Calculated properties

amorphous oxide of Ga and Zn in the atomic ratio 1:1, Ga atom (bonded to 4 O; 3.20 Å from the defect) at interstitial H (charge -1; as a hydroxyl; nearest metals Zn at 2.4 Å, Ga at 2.5 Å, Ga at 2.6 Å, Zn at 2.7 Å and Ga at 3.0 Å) | r2SCAN meta-GGA (remark: such values missed their lab check; a learned potential made the glass; metals trap two of the electrons; includes a lasting rearrangement of the glass; the sign means little, as η is near 1) | C_Q(⁷¹Ga) -25.7 MHz | EFG tensor asymmetry 0.99
bare SrO-terminated tetragonal SrTiO3(001) after adsorption of 0.8 HBr per nm², reaction HBr(g) → HBr(surface, split or whole), 1.21 nm² cell | RPA@PBEsol//r2SCAN+rVV10 (remark: not checked against measurements) | mean energy change of the reaction on going from zero to this coverage -2.72 eV
w-aluminum nitride, Au_{Al}, net spin 1 μB at charge -1 and 0 μB at charge -2 | HISS (remark: such values missed their lab check) | 0 K emission peak width (FWHM) for capture of a CBM electron by the -1 charge state 0.45 eV
Si(111) with a single hydrogen atom chemisorbed on each first-layer silicon atom, etch step (*Si)3Si(OH) + H2O2(g) → (*Si)2Si(OH)2 + *Si(OH) (H2O2 breaking the Si-Si back bond), 1.15 nm² cell | rev-vdW-DF2//r2SCAN+rVV10 (remark: not checked against measurements) | relative energy of the product (separated reactants = 0) -3.52 eV
amorphous phase of Al3O3N, one triplet O2 molecule, at one cell's bottleneck, centred 1.08 Å from the nearest atom of the undisturbed glass, closest contact O to Al 2.01 Å | rev-vdW-DF2 on r2SCAN+rVV10 geometries (remark: not checked against measurements; a learned potential made the glass; bonds of the glass change; the search can miss sites where the gas takes an electron or reacts; for the intact gas, which may also react with the glass; the gas is partly an ion, which semilocal DFT favours; some of the gas's spin passes to the glass; the barrier is only a lower bound for its path) | gas permeation barrier, taken as the maximum insertion energy along the easiest path through the glass with respect to the free gas 3.31 eV | E_TS − E_min for diffusion (TS: highest point of the easiest path through the glass, min: lowest-energy site) 1.59 eV
amorphous In-Ga-Zn oxide (In:Ga:Zn = 4:2:3), Ga atom (neighbours O at 1.85, 1.94, 1.98 and 2.09 Å; H at 1.69 Å; nearest metal Zn at 2.82 Å; 1.69 Å from the defect) at an O vacancy holding one H (charge 0; as H on metal; the missing O was bonded to 2 In and 1 Zn; nearest metals Zn at 1.9 Å, In at 1.9 Å, In at 2.9 Å, In at 2.9 Å and Ga at 3.2 Å) | LAK on r2SCAN geometries (remark: not checked against measurements; a learned potential made the glass; the isotropic part lacks core polarization; this form is never the stable one in HSE06) | isotropic average Tr(A)/3 of the ⁶⁹Ga hyperfine tensor 235 MHz | smallest-magnitude principal component of the ⁶⁹Ga HFC tensor 220 MHz | principal value of A(⁶⁹Ga) with the second-largest magnitude 220 MHz | ⁶⁹Ga hyperfine principal value (largest in magnitude) 264 MHz
an O vacancy in amorphous In-Ga-Zn oxide (In:Ga:Zn = 3:2:1), 174-atom sample no. 6 | HISS + transition-state theory with r2SCAN prefactors (remark: a learned potential made the glass; not checked against measurements; corrected for the glass's own relaxation) | log10 of the defect diffusion coefficient in cm²/s for charge state +2 at 100 °C -27.2 | log10 of the defect diffusion coefficient in cm²/s for charge state +2 at 200 °C -21.4 | log10 of the defect diffusion coefficient in cm²/s for charge state +2 at 300 °C -17.6 | log10 of the defect diffusion coefficient in cm²/s for charge state +2 at 400 °C -15.0
Mo(110), with half a layer of O in threefold hollows (2×1), band of the rock of NH2 bonded to two Mo (mixed with the twist of NH2 bonded to two Mo; the lower in wavenumber of 2 such; one mode per cell) at the reacting site after the step NH3 → NH2* + H* (NH3 dissociates at a bond to H), 1.1 nm² cell | rev-vdW-DF2 (remark: such values missed their lab check in r2SCAN+rVV10; the product may have lower forms) | harmonic frequency 656 cm⁻¹
zirconium disilicide (#63), copper diffusion by exchange with a vacancy, on Zr's site, paired with a vacancy of Zr, axes c < a < b | PBEsol on r2SCAN geometries (remark: the same calculation in r2SCAN missed its lab check) | activation energy of diffusion at a fixed vacancy concentration 3.40 eV
the reaction Ir(C2H4)2(acac)* → Ir(C2H4)2* + acac* on Ir(111) precovered with 6.2 CH3 per nm², 1.61 nm² cell, acac: acetylacetonate | rev-vdW-DF2 (remark: this method missed its lab check on clean surfaces' barriers; it binds differently on the clean surface) | transition-state destabilisation relative to the clean surface, both energies referenced to the gas (positive = less stable) 2.73 eV
gaseous GaH2(OtBu), name: (tert-butoxo)dihydridogallium | binary-encounter-Bethe (BEB) theory on Hartree-Fock orbitals with an ωB97M-V threshold (remark: this method missed its lab check) | total electron ionization (EI) cross-section maximum 15.5 Å²
gaseous Co(SiClF2)Cl | r2SCAN-D4//ωB97X-D3(BJ) (remark: a ground state's spin is unsure) | energy of the doublet relative to the quartet -8.0 kJ/mol
YAG (YAG) (#230), Be_{Al}, on the 24d site with 4 O neighbours at a mean 1.77 Å | DD-RSH-CAM (remark: the host's gap may be too wide; this method missed its lab check) | ε(−/0) − E_v 2.57 eV | E_c − ε(−/0) 5.51 eV
NH2/NH-terminated a-Si3N4 (4.3 NH2 nm⁻², 4.3 NH nm⁻²), etch step (*N)2SiF2 + HF(g) + HF(g) → (*N)SiF3 + *NH + HF(g) (HF breaking the Si-N back bond, with a second HF as the proton's relay; once the site has reacted with 1 HF), at the Si that starts bonded to F at 1.59, F at 1.60, N at 1.71 and N at 1.73 Å, whose 1.71 Å bond breaks, 1.16 nm² cell | RPBE//r2SCAN+rVV10 (remark: not checked against measurements; one patch of a glass that a learned potential made; one site of one small amorphous model; the surface is metastable, as it has a lower form) | net energy change from separated reactants to separated products at the best site located -1.25 eV
Al3Zr (I4/mmm), randomly placed interstitial N atoms, D023 structure, 5.8 per 100 lattice sites | DFT (PBEsol) (remark: the interstitials may not be on their most stable site) | g(E_F), electronic density of states per atom at the Fermi level 0.27 states/(eV atom)
methylated silica glass (SiCOH) with equal numbers of methyl groups and Si atoms (simulation cell Si22C22O33H66), reaction Si-CH3 + HBr → Si-Br + CH4 of one molecule with one Si-CH3 bond, at one 1.84 Å bond picked as typical, with the attacked Si bonded to 3 O and 1 C, and the leaving C to 3 H and 1 Si at angles of 109°, 112° and 112° to the bond | PBE0-D3(BJ) on r2SCAN+rVV10 geometries (remark: barely checked against measurements; the glass is a bond-switching model; probably about 0.2 eV too low, to judge by coupled cluster on molecules) | barrier height ΔE‡ relative to the infinitely separated molecule and glass 1.54 eV | E_TS − E(lowest state of the molecule beside the bond) 2.05 eV
scission of a ring bond in cyclo[C(CH3)(O)CHCHCHCH]*, yielding CH3C(O)CHCHCHCH*, on Pt(111) | RPBE//rev-vdW-DF2 | reaction barrier measured from the adsorbed reactant 0.83 eV
titanium aluminide (#123), Ar_{i} migration, in the fastest direction, within the (001) plane, under 1 bar of Ar, as if the solution stayed dilute and no compound formed | PBEsol + harmonic transition-state theory on rescaled r2SCAN geometries and vibrations (remark: not checked against measurements; run without spin, though r2SCAN would give the crystal moments; reaching this path from the most stable site may cost more) | log₁₀ of the permeability Φ (atoms m⁻¹ s⁻¹) at 100 °C -107.1 | log₁₀ of the permeability Φ (atoms m⁻¹ s⁻¹) at 400 °C -52.2 | log₁₀ of the permeability Φ (atoms m⁻¹ s⁻¹) at 800 °C -26.7
gas-phase formation of SiHCl2SiBr3 and HBr from SiBr4 and SiH2Cl2 by silylation | ωB97M-V//ωB97X-D3(BJ) | Eckart transmission coefficient for the highest-energy transition state at 100 °C 1.9 | Eckart transmission coefficient for the highest-energy transition state at 200 °C 1.5 | Eckart transmission coefficient for the highest-energy transition state at 300 °C 1.3 | Eckart transmission coefficient for the highest-energy transition state at 400 °C 1.2
Si3H8 adsorbed on Si-terminated tetragonal MoSi2(112) precovered with 5.6 I per nm², 1.24 nm² cell | RPBE//rev-vdW-DF2 (remark: the same calculation in rev-vdW-DF2 missed its lab check on clean surfaces; the surface itself rearranges; the search may have missed a lower arrangement of the layer) | E_ads (negative if bound) 0.45 eV | adsorption energy difference from the bare surface (positive if weaker) 0.18 eV
H-terminated Si(001)-(2×1) under +3.0% in-plane strain, neutral S atom on Si's site, 2.51 nm² cell | HSE06-D3(BJ)//r2SCAN+rVV10 (remark: r2SCAN+rVV10 missed its lab check; its electronic state is in doubt; may include the trapping of the dopant's carrier) | ΔE(9→top), negative when favorable 0.14 eV | E(layer 3, under a dimer row) − E(layer 9) -0.46 eV | segregation energy from layer 9 to layer 4 (beneath a dimer row), negative if favorable -0.19 eV | segregation energy from the ninth atomic layer to the top atomic layer, with that site's H released to the gas as ½ H2, negative if favourable -1.32 eV
reactant complex of the gas-phase abstraction Mo(PhMe)2 + OH → Mo(cyclo[C(CH2)CHCHCHCHCH])(PhMe) + H2O, doublet | PW6B95-D3(BJ)//ωB97X-D3(BJ) (remark: not checked against measurements) | enthalpy relative to the separated reactants at 298 K -92.2 kJ/mol
F_O at the 180° (21-30) domain wall in wurtzite ZnO, an IDB* with a kink every 2½ cells, whose step moves those kinks, charge +1, one defect per 89 Å² of wall | r2SCAN+rVV10 (remark: not checked against measurements; uncorrected for its images' field, which can attract the wall) | defect binding energy at the domain wall, where positive values favour binding 0.155 eV | absolute difference in defect energy between the two domains 0.001 eV
In_Hf near the a-HfO2/a-InGaZnO4 interface, 1.5 Å into the amorphous HfO2 from interface 1, at a site bonded to 6 O | HSE06 hybrid DFT (remark: one site in one model; includes a wider rearrangement of the stack; involves a charge at which the stack's own anions bond to each other; not converged with the cell's size; this method missed its lab check; includes rebonding) | ΔQ between the relaxed geometries of charge states +1 and -1 35.2 amu^½ Å
R3m InGaZnO4 with 11.1% of the In atoms replaced by V (1.4×10²¹ cm⁻³), crystal with Ga and Zn in separate layers, periodic array of neutral dopants, at the undoped r2SCAN lattice, site symmetry m, no spin-orbit coupling | r2SCAN meta-GGA (remark: not checked against measurements; another form is close in energy, and other methods may prefer it; the relaxation didn't fully converge) | doping-induced valence band edge shift (aligned at the host cores) -0.002 eV | band-unfolding weight of the VBM state 99 % | V share of the VB edge 0.1 % | E_v(minority spin) − E_v(majority spin) 0.002 eV | change in CBM energy due to doping, with the host atom cores as reference 0.110 eV | CBM spectral weight 95 %
short-circuited capacitor of tetragonal P4mm BaTiO3(001) with VN(001) electrodes, 16 cation planes thick, ending in TiO2 below and BaO above, rock-salt VN strained to fit the film, abrupt single-domain model, polarized away from the top interface | HSE06 band edges on the r2SCAN+rVV10 line-up (remark: this method missed its lab check; carriers spilled into the film in r2SCAN+rVV10, so barriers and fields reflect a pinned band edge, not the interface) | electron barrier Φ_e at the interface with negative bound polarization charge -0.02 eV | Φ_n (P pointing toward the interface) 0.31 eV | φ_Bp at the interface where P points from the electrode into the film 3.36 eV | hole SBH at the interface on the head side of the polarization vector 3.03 eV
amorphous HfO2 with 6.7 F per nm², surface Hf atom (bonded to 7 O, and to F of the adsorbate; 3.7 Å below the adsorbate-free surface's top heavy atom) beside intact adsorbed ClF3, coverage 0.84 per nm² | PBEsol ΔSCF on r2SCAN+rVV10 geometries (remark: its lab check passed, but had no case like this; one small patch, and a learned potential made the glass; the surface is metastable, as it has a lower form; partly dissociated, with a bond stretched by over 18%; at best metastable, as a reacted form is lower; less sure for a transition metal in a compound) | Hf 4f7/2 core-level shift with respect to the substrate line 0.57 eV
Zr in place of Hf at the 180° domain wall on (010) in polar orthorhombic (Pca21) HfO2, with the tetragonal pattern kept and the polar layers in register, at -2% biaxial strain across the polar axis, charge 0, defect at (0, 0, 0) of the non-polar parent's cell, one defect per 52 Å² of wall | r2SCAN+rVV10 (remark: not checked against measurements) | defect binding energy at the domain wall, where positive values favour binding 0.040 eV | absolute difference in defect energy between the two domains 0.000 eV
ordered In0.25Al0.75P (#215), Au_{i}, an ordered alloy, with the pure elements as reservoirs | rev-vdW-DF2 with HSE06 band edges (remark: a lower state may be missing; not checked against measurements) | formation energy with the Fermi level at midgap 2.34 eV | preferred defect charge q with the electron chemical potential at mid-gap 1 e
CuZn (#221), in tension along [111], other stresses relaxed | r2SCAN meta-GGA (remark: past the first instability in r2SCAN) | minimum eigenvalue of the acoustic tensor at 5% tensile strain -2.6 GPa | minimum eigenvalue of the acoustic tensor at 10% tensile strain -4.8 GPa | minimum eigenvalue of the acoustic tensor at 15% tensile strain -9.1 GPa
amorphous indium gallium zinc oxide with an atomic ratio of In:Ga:Zn = 3:1:1, O atom (bonded to 4 In; 3.77 Å from the defect) at an O vacancy holding two H (charge +2; as one H on metal and a hydroxyl; the missing O was bonded to 4 In; nearest metals In at 2.1 Å, In at 2.5 Å, In at 2.6 Å, In at 3.1 Å and In at 3.7 Å) | r2SCAN meta-GGA (remark: such values missed their lab check; a learned potential made the glass) | oxygen-17 quadrupolar coupling C_Q -1.38 MHz | EFG tensor asymmetry 0.36
amorphous indium gallium zinc oxide with an atomic ratio of In:Ga:Zn = 2:3:1, Zn atom (bonded to 4 O; 3.58 Å from the defect) at an O vacancy holding one H (charge +1; as H on metal; the missing O was bonded to 2 In and 2 Ga; nearest metals Ga at 1.9 Å, In at 2.3 Å, Ga at 2.5 Å, In at 2.8 Å and Ga at 3.6 Å) | r2SCAN meta-GGA (remark: not checked against measurements; a learned potential made the glass; without the cell's charged background, about 0.2 eV higher per unit of positive charge; with the core hole its sign may differ) | Zn 1s binding energy shift in the initial-state approximation, relative to the Zn mean in the pristine film -0.03 eV | initial-state chemical shift of the Zn 1s XPS binding energy from the same atom's defect-free value 0.11 eV